MoW3Pt6Au6 intermetallic [I4mm] by PBE (remark: doubtful: the cell and its end members may not have kept one structure) => alloy formation enthalpy from the P4mm parent compounds Mo2Pt3Au3 and W2Pt3Au3 3.620 meV per atom